Simulation summary

- Pd<sub>5</sub>Ge<sub>2</sub> (space group C2/c), neutral Pd vacancy defect: r²SCAN vacancy formation energy of the least electronegative element 0.95 eV, vacancy-induced change in total magnetic moment 0.00 μ_B